First-principles data

compound & space group & case & method & harmonic wavenumber [cm-1] & harmonic wavenumber (64-site cell, one k-point) [cm-1] & harmonic wavenumber (¹⁵N in place of ¹⁴N at the defect's N) [cm-1] & harmonic wavenumber (²⁶Mg in place of ²⁴Mg at the defect's Mg) [cm-1] \\
\hline
zinc-blende GaP & F-43m & Mg on Ga's site next to N on P's site, charge -1, C3v symmetry, local vibrational mode: the 2nd highest of 3, mainly a stretch of Mg-N & r2SCAN & 500 & 507 & 486 & 497 \\